Task: estimate the MACE-MPA-0 (machine-learned potential) result for tetragonal CaSe$_{2}$Zn [I$\bar{4}$2d] (remark: doubtful: it relaxed to a cell whose proportions differ from the given one's by over 8%; without LO-TO splitting).
Answer: highest zone-center phonon frequency 214 cm⁻¹

Q: What does LDA give for K2O [P42/mnm] (remark: without LO-TO splitting)?
A: The highest zone-center phonon frequency is 300 cm⁻¹.

Q: What does MACE-MPA-0 (machine-learned potential) give for As2Sb2Se3Te3 [Pm] (remark: doubtful: it relaxed to a cell whose proportions differ from the given one's by over 8%; without LO-TO splitting)?
A: The highest zone-center phonon frequency is 227 cm⁻¹.

Q: What does PET-OMat-S (machine-learned potential) give for tetragonal CdGaNi$_{4}$Ti$_{2}$ [P4/mmm] (keeping the Ti$_{2}$Ni$_{4}$InGa lattice) (remark: without LO-TO splitting)?
A: The highest zone-center phonon frequency is 246 cm⁻¹.